## TS3 (aq.) of HF/H$_3$O⁺ etching of the In-O bond in cluster In(OH)$_2$(H$_2$O)-OIn(OH)$_2$(H$_2$O) modelling In$_2$O$_3$, 3 further explicit waters, etchant at 1 mol/L, its parts already together, a path on which the metal first binds the new group; at this point: In-O breaks
B3LYP-D4/C-PCM results
In–O(leaving group) distance: 2.594 Å
imaginary frequency magnitude: 82 1/cm